Relaxed structures from a DFT study of the In vacancy at the P core of the Lomer edge dislocation in InP (F-43m)

They can include metastable forms and reference structures, such as a clean host or a free molecule. Learned potentials proposed many of the starting structures, and made any amorphous part.

The defect in the dipole's cell (In279P280, charge -3), relaxed in r2SCAN:
559
Lattice="20.6708 -20.9767 -2.0937 20.6722 20.9767 2.0832 0 0 16.707" pbc="T T T"
In 20.706 -18.768 -0.005
P 22.865 -17.261 -0.006
P 18.732 -17.211 -0.005
In 21.264 -12.773 -0.005
In 25.402 -12.802 -0.006
In 17.204 -12.644 -0.004
In 13.121 -12.444 -0.004
P 23.35 -11.262 -0.006
P 27.559 -11.346 -0.007
P 19.282 -11.202 -0.005
P 11.012 -11.096 -0.003
P 15.227 -11.098 -0.004
In 8.937 -6.924 -0.003
In 13.084 -6.918 -0.004
In 17.185 -6.83 -0.004
In 21.202 -6.736 -0.006
In 25.36 -6.729 -0.007
In 33.812 -6.656 -0.009
In 29.587 -6.648 -0.008
P 11.011 -5.54 -0.003
P 6.92 -5.439 -0.003
P 15.105 -5.436 -0.003
P 19.125 -5.229 -0.006
P 23.239 -5.223 -0.007
P 27.419 -5.171 -0.008
P 35.981 -5.181 -0.009
P 31.698 -5.059 -0.009
In 9.648 -1.234 -0.003
In 12.389 -1.226 -0.004
In 5.728 -0.854 -0.002
In 1.572 -0.776 -0.001
In 16.33 -0.842 -0.006
In 20.483 -0.758 -0.006
In 24.686 -0.722 -0.006
In 38.704 -0.743 -0.01
In 28.958 -0.637 -0.006
In 34.415 -0.646 -0.009
P 20.234 -20.212 2.083
In 23.128 -15.786 2.083
In 19.002 -15.744 2.083
P 21.113 -14.25 2.083
P 25.285 -14.312 2.082
P 17.117 -14.08 2.084
In 19.294 -9.752 2.084
In 23.366 -9.756 2.082
In 27.555 -9.794 2.082
In 11.006 -9.693 2.087
In 15.21 -9.692 2.085
P 8.908 -8.328 2.087
P 13.112 -8.326 2.085
P 17.268 -8.254 2.085
P 25.454 -8.253 2.082
P 21.314 -8.219 2.083
P 29.627 -8.204 2.081
In 11.014 -4.133 2.087
In 7.054 -4.029 2.091
In 14.977 -4.015 2.086
In 18.899 -3.761 2.083
In 23.018 -3.731 2.082
In 27.262 -3.654 2.081
In 36.127 -3.669 2.079
In 31.688 -3.508 2.08
P 9.062 -2.583 2.087
P 12.965 -2.581 2.086
P 5.252 -2.281 2.088
P 16.788 -2.283 2.084
P 20.882 -2.222 2.083
P 25.049 -2.202 2.082
P 38.346 -2.212 2.078
P 29.367 -2.11 2.081
P 34.023 -2.116 2.078
In 8.518 2.008 2.086
In 13.562 2.011 2.085
In 4.219 2.178 2.088
In 17.854 2.187 2.084
In 22.022 2.222 2.083
In 37.284 2.249 2.079
In 26.1 2.261 2.082
In 29.914 2.767 2.08
In 33.468 2.763 2.08
P 11.031 3.211 2.086
P 6.466 3.611 2.087
P 15.598 3.614 2.085
P 19.868 3.722 2.084
P 23.994 3.774 2.082
P 27.811 4.08 2.081
P 35.58 4.073 2.079
P 31.696 4.478 2.08
In 8.957 8.013 2.086
In 13.123 8.011 2.086
In 17.347 8.163 2.085
In 21.461 8.184 2.083
In 25.489 8.323 2.081
In 29.567 8.529 2.081
P 11.033 9.608 2.086
P 15.177 9.626 2.085
P 19.381 9.715 2.084
P 23.427 9.78 2.082
P 27.471 9.879 2.081
In 25.515 14.126 2.081
In 17.37 14.218 2.085
In 21.515 14.209 2.083
P 19.483 15.744 2.084
P 23.585 15.743 2.082
In 20.706 -18.768 4.172
P 22.864 -17.261 4.171
P 18.732 -17.211 4.172
In 21.263 -12.773 4.171
In 25.402 -12.802 4.171
In 17.203 -12.644 4.173
In 13.119 -12.444 4.175
P 23.349 -11.262 4.171
P 27.559 -11.346 4.17
P 19.282 -11.202 4.172
P 11.01 -11.098 4.175
P 15.226 -11.098 4.173
In 8.932 -6.927 4.181
In 13.081 -6.919 4.175
In 17.183 -6.83 4.173
In 21.201 -6.736 4.172
In 25.359 -6.729 4.17
In 33.81 -6.653 4.171
In 29.585 -6.647 4.17
P 11.008 -5.543 4.175
P 6.912 -5.446 4.178
P 15.103 -5.438 4.174
P 19.123 -5.229 4.173
P 23.238 -5.222 4.172
P 27.417 -5.171 4.17
P 35.976 -5.176 4.166
P 31.695 -5.058 4.169
In 9.65 -1.231 4.174
In 12.391 -1.223 4.175
In 5.728 -0.853 4.177
In 1.571 -0.777 4.178
In 16.33 -0.841 4.174
In 20.483 -0.758 4.172
In 24.686 -0.722 4.171
In 38.703 -0.743 4.167
In 28.958 -0.637 4.168
In 34.415 -0.648 4.168
P 7.939 0.62 4.176
P 14.113 0.613 4.175
P 3.757 0.736 4.176
P 18.297 0.739 4.177
P 22.49 0.771 4.173
P 26.706 0.834 4.171
P 36.69 0.826 4.167
P 30.578 1.382 4.169
P 32.811 1.38 4.168
In 11.042 4.809 4.176
In 6.664 5.104 4.176
In 15.42 5.11 4.178
In 19.624 5.195 4.184
In 23.703 5.235 4.182
In 27.678 5.513 4.175
In 35.686 5.51 4.168
In 31.683 5.833 4.17
P 8.928 6.446 4.175
P 13.138 6.445 4.176
P 17.454 6.668 4.181
P 21.616 6.745 4.193
P 25.59 6.904 4.179
P 29.581 7.138 4.171
P 33.795 7.138 4.168
In 11.035 11.17 4.176
In 15.187 11.17 4.181
In 19.369 11.179 4.205
In 23.409 11.189 4.201
In 27.478 11.273 4.178
P 17.28 12.711 4.177
P 21.402 12.75 4.176
P 25.428 12.716 4.173
P 13.104 12.77 4.175
In 19.704 17.22 4.176
In 23.817 17.195 4.175
P 21.837 18.752 4.171
P 20.234 -20.212 6.26
In 23.128 -15.785 6.259
In 19.002 -15.744 6.26
P 21.112 -14.25 6.26
P 25.284 -14.312 6.259
P 17.116 -14.081 6.261
In 19.292 -9.752 6.261
In 23.364 -9.756 6.259
In 27.552 -9.793 6.259
In 11 -9.695 6.267
In 15.207 -9.692 6.262
P 8.898 -8.335 6.266
P 13.108 -8.329 6.263
P 17.265 -8.255 6.262
P 25.452 -8.253 6.259
P 21.312 -8.219 6.26
P 29.623 -8.203 6.258
In 11.014 -4.132 6.263
In 7.054 -4.027 6.264
In 14.977 -4.015 6.262
In 18.9 -3.759 6.261
In 23.018 -3.728 6.26
In 27.26 -3.651 6.258
In 36.124 -3.67 6.256
In 31.684 -3.505 6.258
P 9.063 -2.581 6.262
P 12.964 -2.581 6.263
P 5.25 -2.281 6.264
P 16.787 -2.283 6.262
P 20.883 -2.218 6.262
P 25.048 -2.199 6.261
P 38.344 -2.212 6.255
P 29.362 -2.106 6.259
P 34.021 -2.116 6.255
In 8.52 2.01 6.264
In 13.567 2.017 6.265
In 4.219 2.178 6.265
In 17.861 2.203 6.269
In 22.02 2.239 6.259
In 37.283 2.248 6.256
In 26.091 2.266 6.258
In 29.911 2.769 6.259
In 33.468 2.762 6.257
P 11.031 3.212 6.264
P 6.465 3.611 6.264
P 15.6 3.619 6.27
P 19.869 3.734 6.282
P 23.996 3.778 6.273
P 27.809 4.079 6.264
P 35.579 4.072 6.257
P 31.697 4.476 6.258
In 8.958 8.014 6.264
In 13.129 8.015 6.269
In 17.368 8.174 6.289
In 25.47 8.329 6.288
In 29.56 8.532 6.264
P 11.033 9.608 6.264
P 15.182 9.628 6.268
P 19.406 9.707 6.293
P 23.409 9.778 6.293
P 27.465 9.876 6.266
In 25.506 14.113 6.279
In 17.366 14.224 6.27
In 21.516 14.195 6.288
P 19.486 15.74 6.261
P 23.582 15.74 6.261
In 21.478 8.115 6.393
In 20.706 -18.768 8.348
P 22.864 -17.261 8.348
P 18.732 -17.211 8.348
In 21.26 -12.772 8.348
In 25.4 -12.801 8.347
In 17.198 -12.644 8.349
In 13.108 -12.443 8.35
P 23.346 -11.262 8.347
P 27.556 -11.346 8.347
P 19.278 -11.202 8.349
P 15.219 -11.1 8.349
In 13.082 -6.919 8.35
In 17.184 -6.829 8.35
In 21.201 -6.735 8.348
In 25.358 -6.728 8.347
In 33.807 -6.652 8.345
In 29.583 -6.646 8.346
P 19.123 -5.228 8.349
P 23.237 -5.221 8.348
P 27.415 -5.169 8.347
P 35.973 -5.175 8.345
P 31.692 -5.055 8.346
In 20.487 -0.748 8.35
In 24.682 -0.712 8.347
In 38.702 -0.745 8.344
In 28.948 -0.63 8.347
In 34.414 -0.649 8.345
P 36.69 0.826 8.344
P 30.578 1.382 8.346
P 32.811 1.378 8.345
In 23.598 5.308 8.334
In 35.685 5.51 8.345
In 31.68 5.834 8.347
P 29.576 7.133 8.347
P 33.794 7.137 8.345
P 17.277 12.716 8.347
P 21.836 18.75 8.348
P 10.991 -11.107 8.35
In 8.934 -6.925 8.351
P 11.009 -5.542 8.35
P 6.916 -5.442 8.351
P 15.103 -5.438 8.35
In 9.649 -1.231 8.351
In 12.39 -1.223 8.351
In 5.728 -0.853 8.352
In 1.571 -0.778 8.353
In 16.331 -0.839 8.351
P 7.939 0.62 8.352
P 14.112 0.612 8.351
P 3.756 0.735 8.353
P 18.297 0.739 8.353
P 22.491 0.782 8.351
P 26.698 0.845 8.353
In 11.048 4.814 8.352
In 6.665 5.105 8.352
In 15.446 5.135 8.358
In 19.733 5.294 8.364
In 27.653 5.528 8.354
P 8.928 6.447 8.352
P 13.143 6.446 8.354
P 17.477 6.676 8.373
P 25.57 6.9 8.37
In 11.033 11.173 8.354
In 15.189 11.178 8.364
In 27.459 11.272 8.367
P 21.403 12.724 8.353
P 25.396 12.691 8.355
P 13.098 12.773 8.351
In 19.701 17.217 8.352
In 23.816 17.191 8.353
In 19.353 11.144 8.46
In 23.394 11.106 8.498
P 21.64 6.885 8.59
P 20.234 -20.212 10.437
In 23.128 -15.785 10.436
In 19.002 -15.744 10.436
P 21.112 -14.25 10.436
P 25.284 -14.312 10.435
P 17.116 -14.081 10.437
In 19.292 -9.752 10.437
In 23.364 -9.756 10.435
In 27.552 -9.793 10.434
In 11 -9.695 10.434
In 15.207 -9.692 10.437
P 8.898 -8.336 10.436
P 13.108 -8.329 10.437
P 17.265 -8.255 10.437
P 25.452 -8.253 10.435
P 21.312 -8.219 10.436
P 29.623 -8.203 10.434
In 11.014 -4.132 10.438
In 7.054 -4.027 10.438
In 14.976 -4.015 10.438
In 18.9 -3.757 10.437
In 23.018 -3.726 10.436
In 36.124 -3.669 10.433
In 27.257 -3.649 10.435
In 31.682 -3.503 10.434
P 9.063 -2.582 10.439
P 12.964 -2.581 10.439
P 5.25 -2.281 10.44
P 16.787 -2.284 10.438
P 20.883 -2.217 10.437
P 25.047 -2.196 10.436
P 38.344 -2.212 10.433
P 29.36 -2.104 10.435
P 34.02 -2.116 10.434
In 8.521 2.011 10.44
In 13.57 2.019 10.438
In 4.219 2.178 10.441
In 17.872 2.215 10.437
In 37.284 2.248 10.432
In 22.027 2.263 10.436
In 26.064 2.291 10.436
In 29.909 2.768 10.434
In 33.468 2.76 10.434
P 11.032 3.213 10.439
P 6.466 3.611 10.44
P 15.602 3.619 10.438
P 19.874 3.74 10.437
P 23.989 3.817 10.436
P 27.81 4.077 10.434
P 35.579 4.072 10.433
P 31.697 4.474 10.434
In 8.957 8.016 10.44
In 13.136 8.025 10.439
In 17.466 8.265 10.438
In 25.304 8.4 10.434
In 29.526 8.533 10.434
P 23.077 9.539 10.434
P 11.03 9.609 10.44
P 15.189 9.625 10.439
P 19.596 9.605 10.438
P 27.41 9.844 10.434
In 25.514 14.113 10.435
In 17.359 14.219 10.438
In 21.509 14.187 10.437
P 19.481 15.739 10.437
P 23.581 15.736 10.436
P 21.639 6.885 12.283
In 19.352 11.145 12.416
In 23.392 11.105 12.372
In 20.706 -18.768 12.525
P 22.864 -17.261 12.524
P 18.732 -17.211 12.525
In 21.263 -12.773 12.525
In 25.402 -12.802 12.523
In 17.203 -12.644 12.526
In 13.119 -12.444 12.525
P 23.349 -11.262 12.524
P 27.559 -11.346 12.523
P 19.282 -11.202 12.526
P 11.01 -11.098 12.526
P 15.226 -11.098 12.526
In 8.931 -6.928 12.521
In 13.081 -6.92 12.525
In 17.184 -6.829 12.525
In 21.201 -6.735 12.525
In 25.358 -6.728 12.523
In 33.809 -6.653 12.52
In 29.584 -6.646 12.522
P 11.007 -5.543 12.526
P 6.912 -5.447 12.524
P 15.102 -5.438 12.526
P 19.123 -5.229 12.525
P 23.238 -5.221 12.524
P 27.416 -5.169 12.523
P 35.975 -5.176 12.524
P 31.694 -5.056 12.523
In 9.65 -1.231 12.527
In 12.39 -1.223 12.527
In 5.728 -0.853 12.527
In 1.571 -0.777 12.528
In 16.331 -0.839 12.525
In 20.487 -0.748 12.524
In 24.682 -0.712 12.524
In 38.703 -0.743 12.52
In 28.948 -0.63 12.522
In 34.415 -0.648 12.522
P 7.939 0.62 12.528
P 14.112 0.612 12.525
P 3.757 0.736 12.53
P 18.297 0.739 12.521
P 22.491 0.781 12.521
P 26.698 0.845 12.518
P 36.69 0.826 12.521
P 30.578 1.382 12.522
P 32.811 1.379 12.523
In 11.047 4.814 12.526
In 6.665 5.105 12.528
In 15.446 5.134 12.519
In 19.733 5.294 12.511
In 23.598 5.308 12.537
In 27.652 5.528 12.514
In 35.684 5.51 12.521
In 31.679 5.834 12.52
P 8.928 6.446 12.527
P 13.143 6.446 12.524
P 17.476 6.676 12.504
P 25.569 6.901 12.499
P 29.576 7.133 12.521
P 33.793 7.137 12.521
In 11.032 11.173 12.526
In 15.188 11.178 12.514
In 27.458 11.271 12.502
P 17.276 12.717 12.529
P 21.402 12.724 12.52
P 25.395 12.69 12.514
P 13.098 12.773 12.527
In 19.701 17.217 12.522
In 23.815 17.191 12.519
P 21.835 18.75 12.524
In 21.476 8.115 14.48
P 20.235 -20.211 14.613
In 23.128 -15.785 14.613
In 19.003 -15.744 14.613
P 21.113 -14.25 14.613
P 25.285 -14.312 14.612
P 17.117 -14.08 14.614
In 19.294 -9.752 14.614
In 23.366 -9.756 14.612
In 27.555 -9.794 14.611
In 11.006 -9.693 14.614
In 15.21 -9.692 14.614
P 8.907 -8.328 14.615
P 13.112 -8.326 14.615
P 17.268 -8.255 14.614
P 25.454 -8.253 14.612
P 21.314 -8.219 14.613
P 29.627 -8.204 14.611
In 11.014 -4.133 14.614
In 7.053 -4.029 14.611
In 14.977 -4.016 14.614
In 18.9 -3.759 14.613
In 23.018 -3.728 14.612
In 27.26 -3.651 14.612
In 36.126 -3.669 14.611
In 31.685 -3.505 14.611
P 9.062 -2.583 14.614
P 12.964 -2.583 14.615
P 5.252 -2.281 14.616
P 16.787 -2.284 14.613
P 20.883 -2.218 14.611
P 25.049 -2.199 14.611
P 38.345 -2.212 14.609
P 29.363 -2.106 14.61
P 34.022 -2.116 14.612
In 8.52 2.01 14.616
In 13.566 2.016 14.612
In 4.219 2.178 14.618
In 17.861 2.202 14.606
In 22.02 2.239 14.613
In 37.284 2.249 14.609
In 26.09 2.266 14.613
In 29.911 2.77 14.608
In 33.468 2.763 14.61
P 11.031 3.212 14.614
P 6.466 3.611 14.617
P 15.6 3.619 14.607
P 19.869 3.734 14.593
P 23.996 3.779 14.599
P 27.808 4.079 14.604
P 35.579 4.073 14.61
P 31.697 4.477 14.609
In 8.958 8.014 14.615
In 13.128 8.015 14.61
In 17.368 8.174 14.587
In 25.469 8.329 14.581
In 29.56 8.532 14.604
P 11.033 9.608 14.615
P 15.182 9.627 14.609
P 19.406 9.708 14.582
P 23.408 9.778 14.577
P 27.464 9.876 14.604
In 25.506 14.113 14.59
In 17.365 14.224 14.607
In 21.515 14.194 14.585
P 19.486 15.74 14.614
P 23.582 15.74 14.611
P 7.939 0.619 16.704
P 14.111 0.611 16.702
P 3.758 0.735 16.706
P 18.297 0.738 16.697
P 22.49 0.77 16.699
P 26.706 0.834 16.7
P 36.691 0.827 16.697
P 30.578 1.383 16.698
P 32.811 1.381 16.699
In 11.042 4.809 16.703
In 6.664 5.104 16.705
In 15.42 5.11 16.699
In 19.624 5.196 16.69
In 23.702 5.236 16.69
In 27.678 5.513 16.693
In 35.686 5.51 16.698
In 31.683 5.833 16.697
P 8.928 6.446 16.704
P 13.138 6.445 16.702
P 17.454 6.668 16.695
P 21.616 6.745 16.68
P 25.589 6.904 16.691
P 29.581 7.139 16.697
P 33.795 7.138 16.698
In 11.035 11.171 16.703
In 15.187 11.17 16.696
In 19.369 11.179 16.671
In 23.408 11.189 16.669
In 27.477 11.273 16.691
P 17.28 12.711 16.7
P 21.402 12.75 16.697
P 25.428 12.716 16.697
P 13.104 12.769 16.703
In 19.704 17.22 16.698
In 23.816 17.195 16.697
P 21.837 18.752 16.701
